SnGeOF2 [C2/m, monoclinic] by rev-vdW-DF2 -> crystallographic density D_x 4.54 g cm⁻³, formation energy ΔE_cp relative to the most competing phases 25 meV/atom
TiMoP4 [Cm, monoclinic] by r²SCAN -> crystallographic density D_x 4.93 g cm⁻³, formation energy ΔE_cp relative to the most competing phases 63 meV/atom, cohesive energy (E_coh) 4.66 eV atom⁻¹, Fermi-level density of states 0.05 per eV per atom
KIn(CO3)2 [R-3, rhombohedral] by HSE06 -> optical dielectric constant 2.51, min ω_opt(Γ) 107 cm-1, highest phonon frequency at Γ with the non-analytical term correction 1607 cm-1
HfTiCu [P4/nmm, tetragonal], element: Cu by r2SCAN+rVV10 -> electric field gradient V_zz at the Cu site -4.74 10²¹ V/m², EFG asymmetry parameter η at Cu 0.00, magnitude of the electric quadrupole coupling constant of the ⁶³Cu nucleus 25.20 MHz, ⁶³Cu NQR frequency 12.60 MHz